Relaxed structures from a DFT study of these cases:
- an O vacancy with added H near the interface of HfO2/SiO2 on Si(001) (model 2)
- an O vacancy near the interface of HfO2/SiO2 on Si(001) (model 2)

They can include metastable forms and reference structures, such as a clean host or a free molecule. Learned potentials proposed many of the starting structures, and made any amorphous part.

A periodic cell (H4Hf33O129Si122, charge +2), relaxed in r2SCAN:
288
Lattice="10.8885 0 0 0 10.8885 0 -0.2638 -0.329 39.0348" pbc="T T T"
O 7.952 8.027 0.223
O 2.748 8.118 0.261
O 2.67 2.618 0.373
Si 1.667 6.931 0.549
Si 9.027 9.219 0.532
Si 7.369 1.671 0.593
Si 1.575 1.46 0.71
Si 8.985 3.492 0.681
Si 6.83 6.917 0.65
Si 3.854 9.243 0.708
Si 3.751 3.76 0.779
Si 10.789 8.064 1.735
Si 5.479 2.561 1.854
Si 10.771 2.587 1.948
Si 8.034 5.278 1.9
Si 2.681 10.771 2.035
Si 8.1 10.814 2.038
Si 2.622 5.366 2.069
Si 5.367 8.084 2.075
Si 9.466 6.683 3.184
Si 4.098 1.252 3.299
Si 1.211 3.992 3.326
Si 6.7 3.967 3.315
Si 1.224 9.39 3.253
Si 9.519 1.208 3.381
Si 4.022 6.687 3.397
Si 6.707 9.483 3.381
Si 2.67 2.626 4.64
Si 8.121 8.05 4.635
Si 8.101 2.611 4.68
Si 5.371 5.306 4.733
Si 10.766 5.366 4.685
Si 2.606 8.069 4.681
Si 10.845 10.732 4.73
Si 5.36 10.81 4.77
Si 1.328 1.25 6.021
Si 9.434 3.988 6.047
Si 1.263 6.702 6.041
Si 6.751 6.702 6.023
Si 6.746 1.281 6.074
Si 3.99 3.97 6.067
Si 3.97 9.424 6.059
Si 9.452 9.394 6.056
Si 5.381 2.637 7.446
Si 10.837 2.615 7.385
Si 2.632 5.351 7.423
Si 8.086 5.353 7.428
Si 10.809 8.048 7.44
Si 5.365 8.052 7.4
Si 2.641 10.795 7.446
Si 8.093 10.778 7.425
Si 4.024 1.262 8.776
Si 9.468 1.267 8.753
Si 1.279 3.984 8.771
Si 6.733 4.016 8.807
Si 4 6.711 8.784
Si 9.439 6.701 8.795
Si 1.275 9.419 8.79
Si 6.723 9.408 8.769
Si 2.678 2.645 10.13
Si 8.14 2.652 10.143
Si 5.371 10.773 10.136
Si 10.77 10.759 10.146
Si 10.794 5.332 10.151
Si 5.364 5.377 10.184
Si 2.65 8.08 10.177
Si 8.078 8.061 10.175
Si 1.293 1.246 11.39
Si 6.771 1.253 11.421
Si 4.026 3.996 11.533
Si 1.243 6.708 11.491
Si 4.025 9.444 11.542
Si 9.464 4.013 11.572
Si 6.714 6.741 11.568
Si 9.402 9.424 11.562
Si 2.611 -0.047 12.828
Si 0.019 2.575 12.813
Si 5.461 2.581 12.816
Si 8.021 -0.061 12.914
Si 2.62 5.386 12.859
Si 10.769 8.031 12.915
Si 8.045 5.366 12.965
Si 5.407 8.151 12.983
Si 4.019 1.304 14.133
Si 9.509 1.264 14.145
Si 1.369 3.898 14.202
Si 3.994 6.744 14.224
Si 1.281 9.45 14.169
Si 6.73 3.901 14.303
Si 9.346 6.769 14.364
Si 6.62 9.64 14.443
Si 3.374 3.18 15.423
Si 4.948 4.971 15.402
Si 10.55 4.992 15.374
Si 2.817 8.32 15.543
Si 10.644 10.619 15.508
Si 8.403 2.731 15.596
Si 8.275 8.521 15.728
Si 4.859 -0.128 15.854
O 9.444 3.94 15.956
O 9.524 9.532 16.033
O 3.836 9.48 16.095
O 0.612 5.416 16.584
H 0.383 0.368 16.694
H 5.243 5.273 16.829
O 2.056 7.639 16.793
O 8.088 1.892 16.943
O 3.759 2.678 16.951
O 7.58 8.25 17.183
Si 1.2 6.511 17.573
Si 4.573 1.527 17.785
O -0.078 7.227 18.227
Si 7.594 1.384 18.421
O 6.025 1.889 18.445
O 7.538 10.639 18.405
O 2.153 5.622 18.528
Si 7.581 9.036 18.624
O 3.527 1.385 19.046
O 3.903 7.399 19.077
O 8.915 8.619 19.417
O 4.224 9.934 19.352
O 6.337 8.463 19.502
O 8.586 1.954 19.556
Si 10.317 7.837 19.64
Si 3.087 6.152 19.732
Si 4.761 8.506 19.882
Si 3.623 0.274 20.203
O 4.202 5.13 20.244
O 0.596 8.701 20.262
O 10.41 3.77 20.546
O 9.914 6.553 20.601
Si 9.617 2.355 20.813
O 6.802 5.751 20.802
O 2.215 -0.174 20.911
O 2.027 6.518 20.922
O 10.716 1.116 20.975
Si 5.422 5.08 21.311
O 4.577 0.666 21.432
O 4.237 8.366 21.421
O 5.562 3.527 21.688
Hf 1.944 8.467 21.742
O 6.959 10.418 21.682
Hf 0.24 5.18 21.84
Hf 8.253 6.639 21.794
Si 1.006 0.503 21.898
O 8.743 2.401 22.182
O 9.1 8.598 22.213
Si 5.674 0.182 22.487
Si 7.705 9.331 22.646
O 6.818 7.931 22.659
O 0.659 9.976 22.665
O 5.068 5.746 22.801
O 1.68 1.528 22.9
O 9.231 5.375 22.879
O 0.01 3.611 23.019
O 0.561 7.325 22.974
O 2.024 4.979 23.126
O 6.085 1.447 23.427
O 2.912 8.159 23.537
Hf 5.412 3.455 23.629
Hf 4.916 7.689 23.646
O 5.372 9.953 23.658
Hf 9.129 3.288 23.926
Hf 10.361 8.841 24.045
O 8.151 10.054 24.022
Hf 1.63 3.138 24.112
O 3.679 2.73 24.305
O 7.204 3.951 24.264
Hf 1.943 6.524 24.478
O 8.934 7.703 24.97
Hf 6.695 0.338 25.203
O -0.117 2.376 25.201
O 3.803 6.503 25.182
O 8.27 1.819 25.255
O 0.615 5.187 25.323
O 6.139 7.463 25.292
O 0.086 10.23 25.413
O 0.646 7.797 25.62
O 5.211 4.309 25.851
O 9.09 4.437 25.919
O 5.83 1.902 26.102
O 2.057 3.332 26.13
Hf 9.95 6.302 26.112
Hf 9.807 0.796 26.277
Hf 3.912 2.655 26.419
Hf 7.17 3.551 26.389
O 5.72 9.979 26.429
Hf 7.473 8.51 26.472
O 8.22 10.428 26.515
Hf 5.154 6.219 26.753
Hf 0.227 3.678 27.013
O 3.318 0.861 27.195
Hf 1.217 9.411 27.158
O 3.097 8.692 27.272
O 6.842 5.187 27.522
O 8.942 7.499 27.483
O 9.723 2.294 27.669
O -0.16 5.527 27.85
O 0.045 0.014 27.882
O 6.223 7.718 27.854
Hf 4.512 10.039 28.127
O 3.811 6.079 28.242
O 7.226 2.747 28.293
O 3.858 3.358 28.327
O 1.115 2.655 28.501
O 0.747 8.016 28.495
Hf 2.837 1.705 29.143
O 6.463 10.038 29.082
Hf 2.726 7.595 29.24
O 2.347 10.164 29.174
Hf 9.92 7.084 29.285
O 4.63 0.787 29.377
Hf 10.481 1.344 29.43
Hf 7.161 4.447 29.514
O 8.601 0.693 29.614
Hf 6.6 1.223 29.559
O 8.878 5.388 29.727
O 4.42 8.542 29.66
Hf 6.372 8.049 29.903
Hf 4.103 4.645 29.992
O 5.905 5.957 29.99
O 8.514 8.349 30.082
O 5.658 3.133 30.265
O 1.427 1.209 30.502
O 2.694 5.937 30.511
O 2.894 3.152 30.804
O 10.486 10.389 30.785
O 10.464 2.823 31.015
O -0.173 6.41 31
O 1.85 8.177 31.048
Hf 1.618 10.146 31.162
Hf 8.51 10.246 31.213
O 7.838 3.78 31.376
O 7.01 1.063 31.498
Hf 9.687 4.685 31.56
O 6.751 9.155 31.674
Hf 1.355 2.681 32.002
O 3.359 10.384 32.047
O 4.925 4.672 32.146
Hf 1.548 6.492 32.228
Hf 6.147 2.821 32.314
O 0.793 4.547 32.484
O 5.386 7.361 32.58
O 1.099 0.706 32.912
O 4.709 1.57 32.921
Si 4.73 5.956 33.145
Si 6.164 8.689 33.121
O 8.851 10.308 33.197
Si 4.179 0.101 33.285
O 9.008 5.369 33.28
O 3.168 6.215 33.364
O 0.575 7.597 33.567
O 5.268 9.873 33.758
O 6.594 3.298 34.184
O 7.386 8.403 34.165
Si 1.658 0.893 34.415
O 1.595 2.592 34.387
O 5.592 5.731 34.491
O 3.135 0.302 34.562
Si 8.54 9.51 34.561
Si 9.252 5.14 34.842
O 10.197 3.805 35.017
Si 0.032 7.641 35.064
Si 6.418 4.528 35.184
O 9.898 8.892 35.224
Si 0.816 3.559 35.507
O 10.059 6.35 35.524
O 0.739 0.39 35.645
O 7.887 4.985 35.69
O 1.657 4.893 35.752
O 7.906 10.403 35.797
O 1.335 7.557 36.084
O 5.525 4.255 36.521
Si 1.944 6.183 36.693
O 0.754 2.675 36.872
O 3.561 6.208 36.913
Si 0.233 1.145 36.983
O 9.519 1.114 37.118
Si 8.35 0.001 37.253
Si 4.702 5.213 37.507
O 7.119 0.691 38.103
O 1.18 5.908 38.135
O 8.986 9.676 38.166
O 0.85 0.476 38.33
H 9.11 3.573 38.343
O 5.755 6.104 38.375
O 3.947 4.169 38.476
H 4.221 9.508 38.539

A periodic cell (H4Hf33O129Si122, charge +1, net moment 1 μB), relaxed in r2SCAN:
288
Lattice="10.8885 0 0 0 10.8885 0 -0.2638 -0.329 39.0348" pbc="T T T"
O 7.949 8.027 0.213
O 2.746 8.114 0.257
O 2.665 2.618 0.365
Si 9.024 9.216 0.548
Si 7.362 1.668 0.614
Si 1.66 6.932 0.568
Si 1.572 1.463 0.724
Si 8.977 3.486 0.702
Si 6.83 6.919 0.665
Si 3.848 9.238 0.726
Si 3.748 3.757 0.79
Si 10.784 8.063 1.736
Si 5.471 2.562 1.856
Si 8.028 5.279 1.907
Si 10.769 2.582 1.956
Si 2.674 10.771 2.04
Si 8.096 10.808 2.042
Si 2.62 5.362 2.07
Si 5.365 8.08 2.082
Si 9.463 6.683 3.194
Si 4.094 1.251 3.308
Si 1.207 3.991 3.337
Si 6.695 3.964 3.323
Si 1.219 9.386 3.261
Si 9.516 1.202 3.389
Si 4.019 6.682 3.405
Si 6.701 9.482 3.393
Si 2.665 2.626 4.641
Si 8.117 8.051 4.636
Si 8.098 2.607 4.678
Si 5.367 5.304 4.737
Si 10.763 5.364 4.688
Si 2.603 8.064 4.679
Si 10.842 10.729 4.734
Si 5.353 10.807 4.774
Si 1.326 1.247 6.026
Si 1.261 6.7 6.046
Si 6.748 6.699 6.028
Si 6.742 1.279 6.078
Si 3.987 3.967 6.074
Si 9.43 3.984 6.051
Si 3.964 9.42 6.065
Si 9.448 9.392 6.063
Si 5.379 2.634 7.444
Si 10.833 2.613 7.382
Si 2.628 5.349 7.421
Si 8.081 5.349 7.426
Si 5.361 8.049 7.398
Si 10.807 8.045 7.438
Si 2.637 10.792 7.446
Si 8.088 10.777 7.423
Si 4.022 1.259 8.778
Si 9.464 1.264 8.755
Si 1.276 3.981 8.772
Si 6.729 4.014 8.81
Si 3.996 6.708 8.787
Si 9.437 6.697 8.793
Si 1.27 9.417 8.793
Si 6.719 9.405 8.77
Si 2.673 2.642 10.124
Si 8.138 2.652 10.138
Si 10.79 5.329 10.145
Si 5.367 10.769 10.131
Si 10.764 10.755 10.142
Si 5.358 5.373 10.182
Si 2.647 8.079 10.173
Si 8.077 8.057 10.166
Si 1.288 1.243 11.388
Si 6.77 1.249 11.418
Si 4.021 3.99 11.533
Si 1.24 6.704 11.488
Si 4.023 9.442 11.543
Si 9.463 4.01 11.573
Si 6.717 6.737 11.564
Si 9.399 9.416 11.562
Si 2.605 -0.05 12.816
Si 0.018 2.576 12.804
Si 5.457 2.573 12.804
Si 8.019 -0.066 12.903
Si 2.615 5.382 12.851
Si 10.766 8.026 12.907
Si 8.043 5.361 12.959
Si 5.41 8.147 12.97
Si 4.009 1.304 14.128
Si 9.506 1.262 14.138
Si 1.355 3.906 14.205
Si 3.996 6.741 14.21
Si 1.279 9.444 14.164
Si 6.723 3.892 14.294
Si 9.344 6.766 14.365
Si 6.623 9.634 14.441
Si 3.359 3.177 15.407
Si 4.939 4.961 15.385
Si 10.538 4.99 15.372
Si 2.823 8.314 15.517
Si 10.64 10.615 15.492
Si 8.396 2.728 15.577
Si 8.275 8.52 15.715
Si 4.856 10.752 15.825
O 9.43 3.939 15.955
O 9.521 9.531 16.041
O 3.835 9.471 16.098
O 0.572 5.4 16.617
H 0.382 0.365 16.678
H 5.232 5.261 16.815
O 2.073 7.61 16.771
O 8.089 1.893 16.939
O 3.75 2.676 16.943
O 7.587 8.249 17.184
Si 1.198 6.51 17.556
Si 4.571 1.518 17.754
O -0.057 7.266 18.22
Si 7.589 1.388 18.406
O 6.019 1.885 18.44
O 7.545 10.642 18.419
O 2.136 5.626 18.54
Si 7.583 9.038 18.614
O 3.53 1.382 19.034
O 3.907 7.395 19.089
O 8.907 8.614 19.433
O 4.218 9.926 19.367
O 6.342 8.466 19.509
O 8.576 1.962 19.556
Si 10.324 7.854 19.628
Si 3.077 6.154 19.731
Si 4.768 8.503 19.886
Si 3.627 0.282 20.194
O 4.182 5.125 20.257
O 0.589 8.72 20.277
O 10.411 3.771 20.553
O 9.928 6.562 20.589
Si 9.61 2.355 20.803
O 6.787 5.762 20.792
O 2.219 -0.163 20.917
O 2.023 6.531 20.929
O 10.712 1.118 20.972
Si 5.415 5.083 21.306
O 4.577 0.676 21.429
O 4.247 8.361 21.431
O 5.567 3.533 21.687
Hf 1.947 8.48 21.737
O 6.962 10.433 21.691
Hf 0.235 5.193 21.828
Hf 8.25 6.66 21.758
Si 1.006 0.513 21.894
O 8.748 2.403 22.183
O 9.1 8.613 22.223
Si 5.671 0.195 22.487
O 6.817 7.938 22.653
Si 7.7 9.34 22.651
O 0.663 9.99 22.673
O 5.066 5.744 22.804
O 1.669 1.549 22.895
O 9.211 5.393 22.853
O 0 3.644 23.033
O 0.56 7.337 22.978
O 2.024 4.99 23.127
O 6.075 1.46 23.431
O 2.91 8.172 23.538
Hf 5.405 3.476 23.626
Hf 4.913 7.698 23.635
O 5.367 9.965 23.657
Hf 9.119 3.299 23.92
Hf 10.363 8.849 24.04
O 8.135 10.055 24.036
Hf 1.623 3.153 24.112
O 3.676 2.746 24.306
O 7.198 3.962 24.266
Hf 1.942 6.534 24.475
O 8.937 7.713 24.974
Hf 6.685 0.35 25.204
O -0.123 2.386 25.202
O 3.803 6.513 25.18
O 8.264 1.831 25.255
O 0.618 5.201 25.331
O 6.137 7.478 25.287
O 0.079 10.24 25.416
O 0.647 7.809 25.623
O 5.207 4.322 25.854
O 9.088 4.451 25.918
O 5.826 1.913 26.111
O 2.051 3.338 26.131
Hf 9.951 6.315 26.115
Hf 9.802 0.808 26.279
Hf 3.908 2.67 26.42
Hf 7.167 3.563 26.389
O 5.713 9.991 26.428
Hf 7.475 8.524 26.465
O 8.213 10.444 26.523
Hf 5.154 6.236 26.751
Hf 0.223 3.689 27.013
O 3.315 0.875 27.195
Hf 1.211 9.423 27.156
O 3.092 8.708 27.272
O 6.841 5.201 27.52
O 8.942 7.515 27.484
O 9.719 2.306 27.671
O 0.042 0.026 27.883
O -0.165 5.537 27.854
O 6.227 7.732 27.851
Hf 4.507 10.056 28.128
O 3.81 6.096 28.238
O 7.226 2.761 28.294
O 3.851 3.373 28.328
O 1.11 2.667 28.503
O 0.745 8.029 28.495
Hf 2.833 1.718 29.146
O 6.457 10.054 29.081
Hf 2.723 7.609 29.24
O 2.347 10.182 29.177
Hf 9.916 7.1 29.288
O 4.628 0.805 29.377
Hf 10.478 1.355 29.434
Hf 7.158 4.462 29.514
O 8.599 0.706 29.616
Hf 6.6 1.238 29.56
O 8.873 5.407 29.729
O 4.418 8.555 29.657
Hf 6.371 8.066 29.902
Hf 4.1 4.658 29.993
O 5.902 5.973 29.987
O 8.512 8.366 30.083
O 5.656 3.147 30.262
O 1.425 1.222 30.506
O 2.689 5.95 30.506
O 2.892 3.165 30.806
O 10.483 10.405 30.788
O 10.461 2.832 31.021
O -0.174 6.425 30.999
O 1.848 8.191 31.047
Hf 1.617 10.16 31.169
Hf 8.507 10.265 31.226
O 7.838 3.79 31.371
O 7.012 1.077 31.499
Hf 9.686 4.698 31.561
O 6.75 9.172 31.672
Hf 1.353 2.692 32.011
O 3.361 10.393 32.045
O 4.925 4.687 32.14
Hf 1.546 6.507 32.232
Hf 6.145 2.838 32.316
O 0.792 4.562 32.478
O 5.388 7.377 32.571
O 1.102 0.715 32.914
O 4.708 1.582 32.91
Si 4.734 5.971 33.141
Si 6.167 8.703 33.12
O 8.844 10.324 33.205
Si 4.179 0.115 33.284
O 9.004 5.379 33.274
O 3.172 6.23 33.354
O 0.578 7.608 33.568
O 5.269 9.887 33.755
O 6.584 3.315 34.181
O 7.389 8.414 34.16
Si 1.657 0.906 34.421
O 1.589 2.605 34.381
O 5.598 5.748 34.482
O 3.138 0.32 34.558
Si 8.538 9.523 34.574
Si 9.248 5.15 34.839
O 10.195 3.817 35.004
Si 0.036 7.651 35.07
Si 6.41 4.542 35.19
O 9.903 8.904 35.218
Si 0.81 3.571 35.513
O 10.052 6.363 35.515
O 0.744 0.399 35.648
O 7.884 4.994 35.684
O 1.647 4.906 35.753
O 7.9 10.401 35.809
O 1.336 7.561 36.085
O 5.513 4.269 36.516
Si 1.941 6.188 36.713
O 0.744 2.681 36.867
O 3.558 6.208 36.915
Si 0.229 1.147 36.994
O 9.516 1.11 37.104
Si 8.346 0 37.273
Si 4.696 5.216 37.526
O 7.118 0.697 38.111
O 1.171 5.913 38.142
O 8.987 9.675 38.172
O 0.848 0.482 38.333
H 9.098 3.556 38.358
O 5.755 6.102 38.383
O 3.94 4.161 38.475
H 4.217 9.505 38.557

A periodic cell (H4Hf33O129Si122), relaxed in r2SCAN:
288
Lattice="10.8885 0 0 0 10.8885 0 -0.2638 -0.329 39.0348" pbc="T T T"
O 7.954 8.012 0.203
O 2.749 8.093 0.256
O 2.668 2.602 0.359
Si 7.363 1.653 0.637
Si 1.66 6.916 0.595
Si 9.028 9.2 0.564
Si 1.578 1.448 0.74
Si 8.978 3.466 0.724
Si 6.84 6.905 0.68
Si 3.848 9.216 0.744
Si 3.749 3.739 0.807
Si 10.784 8.048 1.739
Si 5.47 2.55 1.859
Si 8.03 5.265 1.914
Si 10.775 2.56 1.964
Si 2.676 10.754 2.047
Si 8.099 10.787 2.047
Si 2.624 5.341 2.078
Si 5.371 8.061 2.087
Si 9.465 6.668 3.207
Si 4.096 1.235 3.32
Si 6.698 3.947 3.332
Si 1.222 9.367 3.272
Si 9.521 1.18 3.399
Si 1.209 3.972 3.351
Si 4.025 6.662 3.415
Si 6.702 9.466 3.407
Si 2.668 2.608 4.643
Si 8.118 8.037 4.637
Si 8.101 2.587 4.675
Si 5.37 5.285 4.741
Si 10.765 5.346 4.69
Si 2.608 8.043 4.679
Si 10.846 10.71 4.738
Si 5.353 10.789 4.776
Si 1.331 1.229 6.032
Si 6.753 6.681 6.033
Si 6.746 1.26 6.083
Si 3.99 3.947 6.081
Si 9.431 3.964 6.056
Si 1.266 6.681 6.051
Si 3.965 9.4 6.072
Si 9.45 9.373 6.07
Si 5.383 2.614 7.441
Si 10.836 2.593 7.378
Si 2.63 5.33 7.419
Si 8.084 5.329 7.423
Si 5.363 8.029 7.395
Si 10.812 8.026 7.434
Si 2.64 10.772 7.445
Si 8.09 10.758 7.421
Si 4.026 1.239 8.78
Si 9.468 1.245 8.756
Si 1.279 3.959 8.773
Si 6.731 3.995 8.813
Si 3.999 6.688 8.788
Si 9.443 6.676 8.792
Si 1.271 9.398 8.796
Si 6.721 9.385 8.771
Si 2.676 2.621 10.117
Si 8.142 2.634 10.131
Si 10.792 5.308 10.138
Si 5.37 10.748 10.126
Si 10.764 10.735 10.136
Si 5.359 5.353 10.177
Si 8.082 8.036 10.155
Si 2.651 8.059 10.167
Si 1.29 1.221 11.386
Si 6.776 1.227 11.414
Si 4.024 3.966 11.531
Si 1.245 6.681 11.483
Si 4.027 9.421 11.542
Si 9.468 3.989 11.571
Si 6.725 6.715 11.558
Si 9.403 9.391 11.559
Si 2.607 -0.073 12.805
Si 5.46 2.549 12.791
Si 0.022 2.556 12.795
Si 2.618 5.359 12.842
Si 8.025 -0.089 12.892
Si 10.769 8.003 12.898
Si 8.045 5.338 12.95
Si 5.419 8.125 12.956
Si 9.509 1.241 14.132
Si 4.006 1.288 14.122
Si 1.349 3.892 14.204
Si 4.005 6.719 14.197
Si 1.282 9.42 14.161
Si 6.723 3.867 14.286
Si 9.346 6.745 14.36
Si 6.632 9.611 14.435
Si 3.354 3.158 15.393
Si 4.937 4.936 15.372
Si 10.531 4.97 15.363
Si 2.834 8.292 15.496
Si 10.641 10.592 15.48
Si 8.397 2.708 15.56
Si 8.28 8.499 15.7
Si 4.86 10.727 15.797
O 9.425 3.918 15.957
O 9.524 9.511 16.049
O 3.843 9.446 16.098
O 0.548 5.378 16.629
H 0.384 0.342 16.669
H 5.229 5.233 16.804
O 2.099 7.574 16.762
O 8.095 1.874 16.934
O 3.753 2.657 16.936
O 7.598 8.226 17.184
Si 1.202 6.492 17.535
Si 4.576 1.49 17.725
O -0.037 7.279 18.206
Si 7.592 1.369 18.392
O 6.02 1.853 18.438
O 7.567 10.621 18.431
O 2.12 5.606 18.542
Si 7.589 9.016 18.604
O 3.537 1.357 19.019
O 3.923 7.355 19.087
O 4.198 9.889 19.364
O 6.344 8.457 19.51
O 8.893 8.568 19.454
O 8.575 1.945 19.554
Si 10.335 7.844 19.612
Si 3.074 6.126 19.721
Si 4.771 8.476 19.878
Si 3.631 0.264 20.178
O 4.165 5.087 20.262
O 0.583 8.717 20.284
O 10.418 3.742 20.558
O 9.952 6.543 20.572
Si 9.61 2.327 20.793
O 6.776 5.752 20.771
O 2.027 6.519 20.925
O 2.228 10.711 20.921
O 10.715 1.092 20.969
Si 5.412 5.06 21.292
O 4.587 0.654 21.412
O 4.25 8.332 21.427
O 5.586 3.512 21.678
Hf 8.252 6.658 21.708
Hf 1.958 8.464 21.721
O 6.975 10.426 21.715
Hf 0.233 5.179 21.811
Si 1.012 0.496 21.89
O 8.758 2.373 22.183
O 9.1 8.609 22.245
Si 5.664 0.178 22.487
O 6.812 7.912 22.633
Si 7.688 9.314 22.67
O 0.674 9.976 22.678
O 9.19 5.386 22.812
O 5.066 5.712 22.798
O 1.663 1.542 22.892
O -0.01 3.653 23.048
O 0.564 7.314 22.97
O 2.029 4.969 23.119
O 6.054 1.444 23.44
O 2.907 8.153 23.53
Hf 5.404 3.482 23.615
Hf 4.909 7.687 23.62
O 5.341 9.94 23.644
Hf 9.111 3.277 23.913
Hf 10.382 8.817 24.029
Hf 1.616 3.14 24.111
O 8.077 9.997 24.086
O 3.676 2.754 24.308
O 7.197 3.947 24.263
Hf 1.95 6.512 24.464
O 8.949 7.683 24.963
Hf 6.672 0.351 25.214
O -0.128 2.366 25.198
O 3.806 6.504 25.178
O 8.263 1.815 25.256
O 0.63 5.181 25.334
O 6.135 7.483 25.272
O 0.063 10.211 25.418
O 0.655 7.783 25.613
O 5.214 4.338 25.85
O 9.089 4.438 25.909
O 5.823 1.925 26.116
O 2.045 3.312 26.133
Hf 9.962 6.298 26.114
Hf 9.804 0.792 26.285
Hf 3.919 2.706 26.412
Hf 7.169 3.566 26.388
Hf 7.506 8.523 26.424
O 5.699 10.004 26.431
O 8.209 10.448 26.547
Hf 5.162 6.258 26.752
Hf 0.219 3.672 27.013
O 3.103 8.744 27.229
Hf 1.204 9.386 27.156
O 3.343 0.931 27.253
O 6.842 5.201 27.522
O 8.96 7.516 27.47
O 9.729 2.287 27.676
O 6.272 7.741 27.827
O 0.069 0.019 27.883
O -0.179 5.508 27.854
Hf 4.495 10.087 28.129
O 7.228 2.759 28.292
O 3.873 3.459 28.318
O 3.831 6.163 28.253
O 1.115 2.687 28.52
O 0.745 7.973 28.474
O 6.467 10.088 29.064
Hf 2.892 1.845 29.17
O 2.325 10.015 29.196
Hf 9.924 7.083 29.288
Hf 2.723 7.683 29.273
O 4.608 0.801 29.435
Hf 10.514 1.344 29.442
Hf 7.167 4.458 29.511
O 8.615 0.737 29.645
Hf 6.603 1.24 29.573
O 4.462 8.578 29.647
O 8.879 5.397 29.736
Hf 6.412 8.095 29.866
Hf 4.131 4.747 30.003
O 5.938 6.003 29.987
O 8.551 8.391 30.067
O 5.649 3.168 30.257
O 1.502 1.218 30.49
O 2.716 6.006 30.529
O 2.899 3.241 30.806
O 10.504 10.441 30.798
O 10.493 2.812 31.034
O -0.164 6.402 30.997
O 1.816 8.193 31.088
Hf 1.635 10.161 31.188
Hf 8.527 10.284 31.245
O 7.847 3.768 31.361
O 7 1.076 31.512
Hf 9.698 4.679 31.566
O 6.783 9.157 31.664
Hf 1.384 2.696 32.022
O 4.948 4.73 32.134
O 3.383 10.355 32.062
Hf 6.135 2.854 32.313
Hf 1.544 6.5 32.259
O 0.799 4.553 32.489
O 5.357 7.42 32.613
O 1.134 0.72 32.916
O 4.662 1.615 32.861
Si 6.184 8.726 33.122
Si 4.739 5.995 33.163
O 8.856 10.332 33.218
Si 4.193 0.134 33.275
O 9.008 5.356 33.274
O 3.171 6.214 33.375
O 0.569 7.59 33.587
O 5.331 9.953 33.74
O 6.555 3.31 34.179
O 7.402 8.42 34.158
Si 1.679 0.912 34.432
O 1.605 2.61 34.383
O 5.618 5.755 34.488
O 3.166 0.333 34.558
Si 8.547 9.528 34.593
Si 9.25 5.133 34.844
O 10.206 3.807 35
Si 0.033 7.64 35.093
Si 6.402 4.533 35.203
O 9.912 8.903 35.225
Si 0.818 3.567 35.525
O 10.033 6.357 35.519
O 0.768 0.396 35.648
O 7.885 4.96 35.682
O 1.642 4.908 35.76
O 7.903 10.396 35.822
O 1.331 7.548 36.101
O 5.499 4.263 36.515
Si 1.942 6.178 36.742
O 0.753 2.669 36.867
O 3.561 6.198 36.922
Si 0.242 1.132 37.006
O 9.529 1.092 37.091
Si 8.354 -0.01 37.296
Si 4.694 5.205 37.55
O 7.129 0.696 38.118
O 1.167 5.898 38.157
O 8.996 9.662 38.18
O 0.86 0.468 38.337
H 9.093 3.524 38.373
O 5.765 6.084 38.388
O 3.934 4.146 38.48
H 4.216 9.484 38.574
